Simulation summary

Q: What does r2SCAN+rVV10 on rescaled PBEsol geometries give for adsorbed Cl* on the (100) facet of copper (space group Fm-3m, No. 225) (surface: vicinal (9 -1 1) (no reconstruction), step-edge direction: [011], terrace width: 11.4 Å, coverage: 1 Cl per 7.6 Å of step, adsorption site: step, coordination: 2 step-edge Cu) (remark: not checked against measurements)?
A: The energy relative to the most stable terrace site is -0.11 eV.

Q: What does scalar-relativistic MP2 give for the Rb + Y system (two neutral atoms in free space) (lowest state found, E(AB) − E(A) − E(B)) (remark: not checked against measurements)?
A: The energy relative to the separated atoms at R = 1.6 Å is 24.46 eV, the energy relative to the separated atoms at R = 1.8 Å is 12.69 eV, the energy relative to the separated atoms at R = 2 Å is 6.626 eV, the energy relative to the separated atoms at R = 2.2 Å is 3.780 eV, the energy relative to the separated atoms at R = 2.4 Å is 2.290 eV and the energy relative to the separated atoms at R = 2.6 Å is 1.459 eV.

Q: What does HSE06 on r2SCAN+rVV10 geometries give for Li/Zr co-substituted wurtzite GaN with cation-site fractions of 2.08% Li and 4.17% Zr (stress-free, single Ga45Zr2LiN48 special quasirandom structure, lowest-barrier path found without constraints for polarization reversal in 48 formula units)?
A: The calculated Eg (at the transition state) is 2.82 eV.

Task: estimate the HSE06+rVV10 on r2SCAN+rVV10 geometries result for one silver atom on an unsupported, defect-free monolayer of 1T-ZrS2 (adsorption site, 48-atom periodic sheet) (remark: the spin state depends on the k-mesh).
Answer: E_HOMO vs. vacuum level on the side with the atom -5.03 eV and E_LUMO − E_vac (atom side) -4.77 eV

Q: What does HSE06 on r2SCAN geometries give for an O atom (bonded to 1 In, 1 Ga and 2 Zn; 3.29 Å from the defect) at an O vacancy (charge 0; the missing O was bonded to 3 In and 1 Zn; nearest metals Zn at 1.8 Å, In at 2.1 Å, In at 2.6 Å, In at 2.7 Å and Ga at 3.1 Å) in amorphous In-Ga-Zn-O (In:Ga:Zn = 4:2:3) (remark: such values missed their lab check; a learned potential made the glass)?
A: The ¹⁷O quadrupole coupling C_Q (eQV_zz/h) is -4.06 MHz.

Q: What does DLPNO-CCSD(T)/CBS//B3LYP-D4 plus ωB97M-V/SMD solvation give for Si-N acid hydrolysis in SiH2(NH2)-NHSiH3 (cluster model of H-rich nitride or polysilazane, etchant: H3O⁺, solvent: water) (3 additional explicit water molecules, 1 M etchant, associative mechanism) (remark: this method missed its lab check)?
A: The complexation free energy at 25 °C (reactant complex minus separated reactants) is -9.3 kJ/mol, the ΔG for forming the first intermediate, an adduct, from the separate reactants at 25 °C is -18.6 kJ/mol, the Gibbs free energy change from the separated reactants to the second intermediate, an adduct, at 25 °C is -3.1 kJ/mol, the G(TS3, H transfer) − G(isolated reactants) at 25 °C is 5.9 kJ/mol, the ΔG(INT3, adduct) vs. separated reactants at 25 °C is -49.4 kJ/mol and the relative Gibbs energy of the post-reaction complex (25 °C, separated reactants as zero) is -59.0 kJ/mol.

Task: estimate the scalar-relativistic r2SCAN result for the Br + Rb system (two neutral atoms in free space) (lowest-energy electronic solution found, head-on encounter, energy as ECM) (remark: not checked against measurements).
Answer: apsis of the collision at 1000 eV 0.622 angstrom and apsis of the collision at 3000 eV 0.4384 angstrom

Task: estimate the r2SCAN+rVV10 result for the reaction Si-Si + HF → Si-F + H-Si of one molecule with one Si-Si bond in a-SiOₓ (x = 1.5, Si44O66 model) (at one 2.32 Å bond picked as typical, with the attacked Si bonded to 3 O and 1 Si, and the leaving Si to 2 O and 2 Si at angles of 97°, 109° and 130° to the bond, at the transition state) (remark: the glass is a bond-switching model; other bonds change too; the highest of 2 saddles; leaves out any barrier to the bond's final parting; a higher saddle may lie on the way).
Answer: Bader charge on the attacked Si atom 2.86 e, Bader charge on the leaving Si atom 1.87 e, net Bader charge on the reacting molecule's F -0.76 e and net Bader charge on the transferring H -0.58 e

Q: What does B3LYP-D4/C-PCM give for the second transition state in the aqueous cleavage of the Si-N bond of Si(NHSiH3)2(OH)-NHSiH3 (a cluster model of silicon nitride) by water (helped by H2PO4⁻) (3 further explicit waters, etchant at 1 mol/L, associative path; at this point: H transfer)?
A: The Si–N(leaving group) distance is 1.878 angstrom and the imaginary frequency (absolute value) is 395 cm^-1.

Q: What does optB88-vdW//rev-vdW-DF2 give for decomposition of adsorbed Mo(C2H4)I3 to adsorbed MoI3 and adsorbed C2H4 on the Mo(110) surface (remark: the same calculation in rev-vdW-DF2 missed its lab check; the barrier may be far too high, as the path may not begin at the reactant's lowest pose; only an estimate, as no saddle converged)?
A: The barrier height from the adsorbed reactant to the transition state is 0.60 eV.

Task: estimate the rev-vdW-DF2 result for the band of the C-H stretch of CH bonded to three C (4 modes per cell) at the reacting site before the step C-H* + SiMe3(NMe2) → C-SiMe3* + HNMe2 on diamond (111) slab with every top-layer C capped by a single H (0.9 nm² supercell).
Answer: harmonic vibrational frequency (intensity-weighted average) 2844 cm^-1

Task: estimate the transition-state theory on optB88-vdW//r2SCAN+rVV10 result for the reaction C6H13S* + H* → HexSH at a full inhibitor layer of hexanethiol (bound by HexSH + OH* → C6H13S* + H2O; 4.5 per nm²) on a-Al2O3 (7.2 OH/nm²) (1.11 nm² surface unit cell) (remark: r2SCAN+rVV10 missed its lab check on layers' densities and losses; one patch of a glass that a learned potential made; the slab has a lower form).
Answer: Arrhenius activation energy for the forward reaction (250 °C) 1.02 eV, log10 of the forward rate coefficient in s⁻¹ at 250 °C 3.6, log10 of the back-reaction rate constant in s⁻¹ at 250 °C 5.7, EA (Arrhenius) for volatile product desorption at 250 °C 1.78 eV and log10 of the desorption rate constant of the gaseous product in s⁻¹ at 250 °C 2.2

Q: What does scalar-relativistic PBE0 give for an isolated pair of neutral Al and Tc atoms (lowest electronic state found, relative to the separate atoms) (remark: not checked against measurements)?
A: The energy relative to the separated atoms at R = 1.1 Å is 62.16 eV, the energy relative to the separated atoms at R = 1.2 Å is 39.84 eV, the energy relative to the separated atoms at R = 1.3 Å is 25.20 eV, the energy relative to the separated atoms at R = 1.4 Å is 15.83 eV, the energy relative to the separated atoms at R = 1.5 Å is 9.589 eV and the energy relative to the separated atoms at R = 1.6 Å is 5.371 eV.

Task: estimate the B2GP-PLYP-D3(BJ)//ωB97X-D3(BJ) result for the gas-phase bond fission of MoCl2(CO)2 yielding MoCl(CO)2 + Cl (remark: not checked against measurements; a ground state's spin is unsure).
Answer: bond dissociation energy at 0 K 4.07 eV

Q: What does DFT (r2SCAN) give for an N vacancy near the interface of Si3N4 on the polar faces of GaN (3.7 Å into the amorphous Si3N4 from interface 1, the Ga face, (0001), of GaN against Si3N4, at a site bonded to 3 Si, Fermi level at the VBM of GaN, against N2 molecules) (remark: one site in one model; the defect moves or rebonds away from this site; includes a wider rearrangement of the stack; not checked against measurements)?
A: The formation energy, charge state -1 is 2.75 eV.

Q: What does harmonic transition-state theory on r2SCAN+rVV10//rev-vdW-DF2 give for the reaction TiCpNCl2* → TiCpNCl* + Cl* on N/Ti-terminated TiN(100) (remark: the same calculation in rev-vdW-DF2 missed its lab check on barriers)?
A: The lg(k_fwd/s⁻¹) at 200 °C is 6.0, the lg(k_fwd/s⁻¹) at 300 °C is 7.0, the lg(k_fwd/s⁻¹) at 400 °C is 7.8 and the log₁₀(k_−1/s⁻¹), reverse step, per site with θ = 1 for each reacting adsorbate, T = 300 °C is 4.6.

Q: What does r2SCAN+rVV10 give for rutile TiO2 with 2 Ti replaced by Al and 1 oxygen vacancy in a supercell of 16 formula units (space group Cm, single quasi-random configuration, relaxed stress-free cell) (remark: not checked against measurements)?
A: The effective coordination number (ECoN) of Al is 6, the largest deviation of Al from its ideal lattice site is 0.09 angstrom and the largest deviation of O from its ideal lattice site is 0.19 angstrom.

Task: estimate the RPBE//r2SCAN+rVV10 result for the etch reaction MgCl2(s) + en(g) → MgCl2(en)(g) (en = ethylenediamine) of bulk MgCl2 crystal (space group R-3m) (remark: only r2SCAN+rVV10 has a lab check's verdict).
Answer: overall reaction energy, normalised to the number of atoms removed -0.24 eV

Q: What does scalar-relativistic PBE0 give for an isolated pair of neutral Kr and Cs atoms (lowest electronic state found, relative to the separate atoms) (remark: not checked against measurements)?
A: The energy relative to the separated atoms at R = 2.2 Å is 6.063 eV, the energy relative to the separated atoms at R = 2.4 Å is 3.262 eV, the energy relative to the separated atoms at R = 2.6 Å is 1.732 eV, the energy relative to the separated atoms at R = 2.8 Å is 0.912 eV, the energy relative to the separated atoms at R = 3 Å is 0.480 eV and the energy relative to the separated atoms at R = 3.25 Å is 0.219 eV.

Task: estimate the ωB97M-V//ωB97X-D3(BJ) result for the W(CO)5⁻ + N2 channel of dissociative attachment to W(CO)5(N2) in the gas phase (remark: not checked against measurements).
Answer: thermodynamic threshold (T = 0 K) -1.11 eV

Task: estimate the ωB97M-V//ωB97X-D3(BJ) result for the gas-phase dissociation SiF2(NEt2)⁺ → SiF(NEt2)⁺ + F (remark: not checked against measurements).
Answer: energy change on dissociation at 0 K 6.01 eV

Q: What does rev-vdW-DF2 give for HfCp adsorbed on Hf/N-terminated HfN(100) (remark: this method missed its lab check; the program warned about an electronic state)?
A: The formation energy E_f with respect to solid hafnium and gaseous CH4 and H2 is 5.23 eV.

Task: estimate the ωB97M-V//ωB97X-D3(BJ) result for gaseous MoO2Cl2(NMe3) (name: dichlorodioxo(trimethylamine)molybdenum).
Answer: energy change of the cation on relaxation from the neutral geometry (cation consists of weakly bound fragments) -2.23 eV and anion energy change on optimisation from the neutral molecule's geometry -0.50 eV

Task: estimate the PBE0-D3(BJ) result for gaseous BiF2.
Answer: Bi-F bond length (central atom to ligand) 2.004 angstrom, q_IAO of the central Bi 1.19 e and QTAIM atomic charge q(Bi) at the central atom 1.38 e

Q: What does harmonic transition-state theory on rev-vdW-DF2 give for the reaction Ru(hfac)* + H* → Ru* + Hhfac* on Ru(0001) (Hhfac: hexafluoroacetylacetone (enol), hfac: hexafluoroacetylacetonate) (remark: this method missed its lab check on barriers; the saddle is only one stage's, and another may be higher; the barrier may be far too high, as the path may not begin at the reactant's lowest pose; DFT didn't follow the whole path)?
A: The lg(kf/s⁻¹) at 200 °C, site-normalised, unit coverages is -5.1, the lg(kf/s⁻¹) at 300 °C, site-normalised, unit coverages is -1.7, the lg(kf/s⁻¹) at 400 °C, site-normalised, unit coverages is 0.6 and the log₁₀(k_−1/s⁻¹), reverse step, per site with θ = 1 for each reacting adsorbate, T = 300 °C is 2.0.

Task: estimate the HSE06-D3(BJ)//r2SCAN+rVV10 result for the etch step (*O)2Si(OH)2 + HF(g) + H2O(g) → (*O)SiF(OH)2 + *OH + H2O(g) (HF breaking the Si-O back bond, with H2O as the proton's relay) on α-quartz SiO2(0001) with 9.7 geminal silanols per nm² (1.44 nm² cell) (remark: r2SCAN+rVV10 missed its lab check on barriers).
Answer: activation energy from the adsorbed state 1.57 eV, transition-state energy relative to the separated reactants 0.56 eV and reverse barrier height referenced to the adsorbed products 0.58 eV

Task: estimate the RPBE//rev-vdW-DF2 result for cyclo[CCCHCHCHCH]* on Ir(211) (remark: the same calculation in rev-vdW-DF2 missed its lab check).
Answer: E_form using CH4 gas and H2 gas as references 7.42 eV

Q: What does r2SCAN+rVV10 give for a shorted capacitor of polar (Pca21) Hf0.5Zr0.5O2 (001) between Ta-ended TaN(111) electrodes (4 cation planes thick, ordered alloy, rock-salt TaN strained to fit the film, abrupt single-domain model, polarization counted from cubic fluorite, at the interface that the polarization points away from) (remark: not checked against measurements; an electrode reconstructed)?
A: The surface density of contacts between the film's O and the electrode's Ta is 22.7 per nm², the shortest contact distance between film O and electrode Ta atoms is 2.11 angstrom, the average O(film)–Ta(electrode) contact distance is 2.18 angstrom, the surface density of contacts between the film's Zr and the electrode's Ta is 11.4 per nm², the shortest contact distance between film Zr and electrode Ta atoms is 2.96 angstrom and the average Zr(film)–Ta(electrode) contact distance is 3.36 angstrom.

Q: What does r2SCAN on r2SCAN+rVV10 geometries give for an unsupported (001) nanosheet comprising 6 cationic layers of m-Hf0.5Zr0.5O2 (P21/c) (cations ordered in alternating Hf and Zr planes, 4 H2O per surface, in-plane cell area 27 Å²) (remark: not checked against measurements; some molecules are loosely bound and turn easily; sensitive to the arrangement of H)?
A: The unsigned vacuum potential jump ΔV_vac between opposite faces is 1.43 eV.

Task: estimate the r2SCAN with HSE06 band edges result for N at an interstitial site in cubic cadmium(II) sulfide (space group F-43m, No. 216) (under the most favourable growth conditions for the dopant, Δμ_N = -1.03 eV relative to the elemental phase) (remark: a lower state may be missing; an unsure finite-size correction; not checked against measurements).
Answer: E_f(q = +3, EF = E_VBM) 3.53 eV

Task: estimate the LAK with a full core hole on r2SCAN geometries result for an O atom (neighbours Ga at 1.83 Å (which has 5 O), In at 2.09 Å (6 O), In at 2.18 Å (5 O)) in amorphous In-Ga-Zn-O (In:Ga:Zn = 4:1:1) (pristine, quenched model 3, 1 eV broadening, energies calibrated against the measured ZnO peak) (remark: such values missed their lab check; a learned potential made the glass).
Answer: O K-edge absorption onset at a cross section of 0.25 Mb 531.96 eV, centroid energy of the O K-edge absorption spectrum between 528 and 548 eV 538.46 eV, energy position of peak 1 of 3 in the O K-edge X-ray absorption near-edge structure 533.8 eV, O K-edge XAS peak position (peak 2 of 3) 538.2 eV and O K-edge XAS peak energy E_peak (3rd of 3) 545.1 eV

Q: What does RPBE on rescaled r2SCAN geometries give for a free-standing [2-1-10] NW (diameter 0.48 nm) of tantalum disilicide (space group P6222, No. 180) (6 atoms per unit cell, composition Ta2Si4) (remark: not checked against measurements; partly reconstructed from the ideal cut)?
A: The excess energy with respect to bulk at 0 K is 1.305 eV atom⁻¹ and the excess energy per unit nominal surface area at 0 K is 1.71 J/m2.